First-principles data

Crystal, Space group, System, Theory, Remark, Result
lithium tin sulfide (LiSnS₂), "R3̄m, No. 166", "(112̄0) slab, 9.4 Å film", GGA-PBEsol, -, mean density of states in a window of roughly ±0.2 eV centred on EF 0.176 states/eV per atom
Mn-Au-Ga compound MnAu₂Ga, "Fm3̄m, No. 225", -, r²SCAN, -, mean density of states in a window of roughly ±0.2 eV centred on EF 0.364 states/eV per atom; average Fermi velocity 9.215 10⁵ m/s; spin polarization near the Fermi level -24.15 %; arithmetic mean of the Voigt and Reuss shear moduli 13.13 GPa; polycrystalline Young's modulus (Hill) 37.98 GPa; c11 119.3 GPa
AsBNb₂(112̄0) slab, "P6₃/mmc, No. 194", 8.4 Å film, r²SCAN, -, mean density of states in a window of roughly ±0.2 eV centred on EF 0.509 states/eV per atom
Ti2TaBi, P4/mmm, "(110) surface, 7.4 Å film", HISS, -, mean density of states in a window of roughly ±0.2 eV centred on EF 0.495 states/eV per atom
MgZrRhZn, F-43m, -, r²SCAN, -, mean density of states in a window of roughly ±0.2 eV centred on EF 0.636 states/eV per atom; average Fermi velocity 4.484 10⁵ m/s
Ca-Mg-Y-Zn compound CaMgYZn, "P4mm, No. 99", "(110) slab, 12.6 Å film", HSE12s, -, mean density of states in a window of roughly ±0.2 eV centred on EF 0.787 states/eV per atom
NaZrS2, R-3m, "(11-20) surface, 7.2 Å film", HSE, -, mean density of states in a window of roughly ±0.2 eV centred on EF 0.246 states/eV per atom
TaW2Mo2, R-3m, "(0001) surface, 13.7 Å film", GGA-PBEsol, -, mean density of states in a window of roughly ±0.2 eV centred on EF 0.758 states/eV per atom
Sc2CuGa3, P3m1, "(11-20) surface, 10.5 Å film", HSE, -, mean density of states in a window of roughly ±0.2 eV centred on EF 0.330 states/eV per atom
vanadium tetraphosphide (VP₄), "C2/m, No. 12", "(001) slab, 14.6 Å film", GGA-PBEsol, -, mean density of states in a window of roughly ±0.2 eV centred on EF 0.399 states/eV per atom
Co-Ga-Al compound Co₆Ga₅Al, "Cmmm, No. 65", "(010) slab, 18.1 Å film", HSE, -, mean density of states in a window of roughly ±0.2 eV centred on EF 0.243 states/eV per atom
magnesium yttrium selenide (MgY₂Se₃), "I4/mmm, No. 139", -, HSE12s, -, mean density of states in a window of roughly ±0.2 eV centred on EF 0.269 states/eV per atom
Zr4Al, I4/m, "(001) surface, 6.4 Å film", GGA-PBEsol, -, mean density of states in a window of roughly ±0.2 eV centred on EF 1.180 states/eV per atom
B₂CPt₂Th, "I4/mmm, No. 139", -, GGA-PBEsol, -, mean density of states in a window of roughly ±0.2 eV centred on EF 0.461 states/eV per atom
La3IrAu, Cmcm, -, r²SCAN+SOC, -, mean density of states in a window of roughly ±0.2 eV centred on EF 0.830 states/eV per atom
Zr-Mo-Au compound Zr₂MoAu, "P4/mmm, No. 123", "(110) slab, 7.2 Å film", HSE, -, mean density of states in a window of roughly ±0.2 eV centred on EF 0.670 states/eV per atom
Sr-Mg-Pd-Ga compound SrMgPd₂Ga, "I4̄m2, No. 119", "(100) slab, 6.3 Å film", mBEEF, -, mean density of states in a window of roughly ±0.2 eV centred on EF 0.495 states/eV per atom
Ru2PtGa3, -, "(010) film, about 13 Å thick ({110} on the underlying cubic axes), with Fe for the outermost Ru", GGA-PBEsol, doubtful, mean density of states in a window of roughly ±0.2 eV centred on EF 0.606 states/eV per atom
Zr-Cu-Al compound ZrCuAl, "P6̄2m, No. 189", -, r²SCAN, -, mean density of states in a window of roughly ±0.2 eV centred on EF 0.369 states/eV per atom
TiPt, Pnma, "(001) surface, 10.9 Å film", rMS-RPBEl, -, mean density of states in a window of roughly ±0.2 eV centred on EF 0.771 states/eV per atom
zirconium niobium antimonide (ZrNbSb), "Pnma, No. 62", "(100) slab, 11.0 Å film", r²SCAN+SOC, -, mean density of states in a window of roughly ±0.2 eV centred on EF 0.665 states/eV per atom
Mn-Co-Zn compound MnCo₅Zn₂, "I4/mmm, No. 139", "(100) slab, 8.0 Å film", r²SCAN, -, mean density of states in a window of roughly ±0.2 eV centred on EF 0.645 states/eV per atom; spin polarization near the Fermi level -42.77 %; largest atomic spin magnetic moment 3.888 μB
Ca3ZnAl3Ge2, P-62m, "(10-10) surface, 12.1 Å film", r²SCAN, -, mean density of states in a window of roughly ±0.2 eV centred on EF 0.236 states/eV per atom
Au-Ag-In compound Au₃Ag₂In₂, "C2/m, No. 12", "(110) slab, 7.6 Å film", SOGGA, -, mean density of states in a window of roughly ±0.2 eV centred on EF 0.323 states/eV per atom
neodymium iridium germanide (NdIr₂Ge₂), "P4/nmm, No. 129", "(100) slab, 4.2 Å film", r²SCAN, -, mean density of states in a window of roughly ±0.2 eV centred on EF 0.766 states/eV per atom; spin polarization near the Fermi level 48.19 %; largest atomic spin magnetic moment 3.318 μB
calcium zinc germanide (Ca₅Zn₄Ge), "P4/mmm, No. 123", "(110) slab, 7.6 Å film", HSE, -, mean density of states in a window of roughly ±0.2 eV centred on EF 0.569 states/eV per atom
Ti-Mn-Ir-Zn compound TiMnIrZn, -, "(110)-oriented film, about 8 Å thick, with Ta for the outermost Ti", HISS, -, mean density of states in a window of roughly ±0.2 eV centred on EF 0.179 states/eV per atom; spin polarization near the Fermi level 92.19 %; largest atomic spin magnetic moment 4.263 μB
magnesium scandium oxide (Mg₂Sc₆O), "Fm3̄m, No. 225", "(111) slab, 15.6 Å film", GGA-PBEsol, -, mean density of states in a window of roughly ±0.2 eV centred on EF 1.111 states/eV per atom
tantalum titanium carbide (TaTi₂C₃), "P3̄m1, No. 164", "(101̄0) slab, 10.7 Å film", GGA-PBEsol, -, mean density of states in a window of roughly ±0.2 eV centred on EF 0.322 states/eV per atom
V-Mn compound V₁₀Mn, "C2/m, No. 12", "(100) slab, 20.6 Å film", r²SCAN+rVV10, -, mean density of states in a window of roughly ±0.2 eV centred on EF 1.359 states/eV per atom
Zr-Mn-Au compound Zr₃Mn₂Au, "P4/mmm, No. 123", -, HSE, -, mean density of states in a window of roughly ±0.2 eV centred on EF 0.414 states/eV per atom
Pd-Au-Al compound PdAuAl₄, -, "(101)-oriented film, about 14 Å thick ({111} on the underlying cubic axes)", HISS, doubtful, mean density of states in a window of roughly ±0.2 eV centred on EF 0.371 states/eV per atom